At the ωB97X-D3(BJ) level, gaseous SiH2F2⁺ (doublet, cation of: difluorosilane) shows a maximum Hirshfeld spin population on a single H atom of 0.62 and a Hirshfeld spin population on each F atom of 0.04. According to ωB97X-D3(BJ), gaseous SiH3(CF3)⁻ (doublet, anion of: (trifluoromethyl)silane) (remark: the ion is at best metastable) has a maximum Hirshfeld spin population on a single H atom of 0.16 and a Hirshfeld α − β electron population of the CF₃ ligand of 0.20.